{"formula": "orthorhombic Y2Fe2GaGe2Si", "sg": "Amm2, orthorhombic", "xc": "r2SCAN meta-GGA", "E_form [eV atom⁻¹]": -0.59}
{"formula": "tetragonal TaFe2Rh", "sg": "P4/nmm, tetragonal", "xc": "r2SCAN meta-GGA", "E_form [eV atom⁻¹]": -0.22}
{"formula": "monoclinic Ag2Bi2O3", "sg": "P2, monoclinic", "xc": "r²SCAN+rVV10", "E_form [eV atom⁻¹]": -0.89}
{"formula": "trigonal Ti2Ga2N", "sg": "P-3m1, trigonal", "xc": "r2SCAN meta-GGA", "E_form [eV atom⁻¹]": -1.04}